Calculated properties

Calculations on GaGeO3 in P-31m with DFT-PBEsol yield an incompressibility of 129 GPa.
Calculations on Ti3Pd5 in P4/mmm (+0.8% biaxial strain in the (110) plane) with DFT-PBEsol yield a volume of 15.2 Å³ per atom.
With r²SCAN+D3(BJ)-ATM, we obtain for Hf3MoCN3 in Amm2 a volume of 11.4 Å³ per atom.
Calculations on L1₂-ordered Pt3Ag (uniaxially strained by -1% along [110]) with optB88-vdW yield a mean carrier speed at the Fermi energy of 4.017 10⁵ m/s, an energy difference ΔE with respect to the unstrained lattice of 0.878 meV/atom and a σ_uniaxial (tensile > 0) of -1.811 GPa.
Calculations on CdAlSbTe in R3m with DFT (r2SCAN) yield a c33 of 92.78 GPa, a c44 of 19.58 GPa, a Voigt-Reuss-Hill Poisson ratio ν_VRH of 0.296, a polycrystalline P-wave velocity of 3.925 km/s, a shear sound speed (polycrystalline) of 2.113 km/s and a Debye temperature from elastic constants of 221.1 K.
With DFT (r2SCAN), we obtain for CsLiSnBr5Cl in P1 a highest Γ-point phonon frequency of the simulation cell of 281.2 cm⁻¹ and a mixing energy relative to CsLiSnCl6 and CsLiSnBr6 in the P312 structure of -0.582 meV/atom.
Calculations on ScHfRh2 in Fm-3m with RPA@r²SCAN yield a formation enthalpy of -0.93 eV/atom.
Calculations on Ba3Sr2N2S2 in Cm with SevenNet-0+D3(BJ) (machine-learned potential) yield an incompressibility of 34 GPa.
Calculations on As4Te3SeCl4 in P1 with r²SCAN+D3(BJ) yield an incompressibility of 18 GPa.
With PET-OMat-S (machine-learned potential), we obtain for MnBi2 in Pnnm (remark: not the ground state) a Hill shear modulus of 20.06 GPa, a Hill Young's modulus E_H of 53.29 GPa, a Voigt-Reuss-Hill Poisson ratio ν_VRH of 0.328, a polycrystalline P-wave velocity of 2.827 km/s, a shear sound speed (polycrystalline) of 1.429 km/s and a Debye temperature from elastic constants of 159.7 K.
Calculations on Mg2Hf4CN in P-3m1 with MACE-MPA-0 (machine-learned potential) yield a Hill shear modulus of 30.03 GPa, a Hill Young's modulus E_H of 80.87 GPa, a c11 of 155.6 GPa, a c12 of 82.15 GPa, a c13 of 43.55 GPa and a c33 of 146.9 GPa.
With DFT-PBEsol, we obtain for Li2LuBiTe4 in P2/m a volume of 27.7 Å³ per atom.